GGA-PBEsol gives BeZn3Se4 in Pm (+2.4% biaxial strain in the (010) plane) (remark: without LO-TO splitting) a highest phonon wavenumber at q = 0 (without LO–TO splitting) of 453 cm^-1. GGA-PBEsol gives YMn2Zn in R3m a V/N of 16.6 Å³ per atom. DFT-LDA predicts that PtCd2In in P4/mmm has a V/N of 18.1 Å³ per atom. r2SCAN+D4 predicts that ordered Mg0.2Zn0.8Se in I-4m2 has a calculated E_gap of 2.13 eV.